Computed values

formula & case & functional & remark & quadrupole interaction constant C_Q of the ⁷¹Ga nucleus [MHz] \\
\hline
amorphous InGaZnO4 (cooled at 3 K/ps) & Ga atom (bonded to 5 O; to 4 O without the defect; 2.77 Å from the defect) at interstitial H (charge -1; as a hydroxyl; nearest metals Ga at 2.2 Å, In at 2.5 Å, Zn at 2.6 Å, Ga at 2.7 Å and Ga at 2.8 Å) & LAK on r²SCAN geometries & such values missed their lab check; a learned potential made the glass; it may ionize in a larger cell; metals trap two of the electrons, and in HSE06 such forms are almost never as stable as charge +1; includes a lasting rearrangement of the glass; the sign means little, as η is near 1 & 21.6 \\